Within r2SCAN+rVV10, LiCuIn2Te4 (I-4) is found to have an E_hull of 6 meV per atom, an atomisation energy per atom of 3.17 eV per atom, a density of 5.42 g/cc and a formation energy with SOC of -0.527 eV per atom.